Calculated properties

Q: What does harmonic transition-state theory on RPBE//rev-vdW-DF2 give for *MoCl₅ + *SiH₃ → *MoCl₄ + *SiH₃Cl on Si-terminated Mo₃Si(110) (remark: close to its periodic image, so may depend on the cell's size)?
A: The log10 k_fwd (s⁻¹ per site, unit coverages) at 200 °C is -0.7, the log10 k_fwd (s⁻¹ per site, unit coverages) at 300 °C is 1.6, the log10 k_fwd (s⁻¹ per site, unit coverages) at 400 °C is 3.2 and the 300 °C reverse rate constant per site at unit coverages, log10(k/s⁻¹) is -2.9.

Task: estimate the LAK on r2SCAN geometries result for an O atom (bonded to 2 In and 1 Ga; 2.63 Å from the defect) at an O vacancy holding one H (charge -1; as H on metal; the missing O was bonded to 3 In and 1 Ga; nearest metals Ga at 1.7 Å, In at 1.8 Å, In at 2.5 Å, Ga at 3.6 Å and Ga at 3.7 Å) in amorphous In-Ga mixed oxide with a molar In-to-Ga ratio of 1:1 (remark: such values missed their lab check; a learned potential made the glass; metals trap two of the electrons, and in HSE06 such forms are almost never as stable as charge +1).
Answer: C_Q(¹⁷O) 5.19 MHz

Q: What does CCSD(T)//PBE0-D3(BJ) give for the gas-phase reaction Sb(NEtMe)3 + NH3 → Sb(NH2)(NEtMe)2 + HNEtMe (remark: not checked against measurements; the barrier from the reactants' complex may be much higher)?
A: The ΔH‡ (298 K), one step, relative to separated reactants is 76.9 kJ/mol.

Task: estimate the RPBE on rescaled PBEsol geometries result for the C adatom on the (110) surface of Mo in Im3̄m (C line density of one atom per 8.1 Å of ledge, unreconstructed vicinal (5 4 1̄) face with ledges along [11̄1] and terraces 11.5 Å across) (remark: not checked against measurements).
Answer: step-edge binding energy E_b (most favourable terrace site to most favourable step site, positive for attraction to the step) -0.08 eV, step energy change Δβ per unit length (C moved from terrace to step) 10 meV/Å, log10 enrichment factor of the preferred step site over the preferred terrace site from dilute-limit Boltzmann statistics at 25 °C -1.4, log10 enrichment factor of the preferred step site over the preferred terrace site from dilute-limit Boltzmann statistics at 200 °C -0.9 and log10 enrichment factor of the preferred step site over the preferred terrace site from dilute-limit Boltzmann statistics at 400 °C -0.6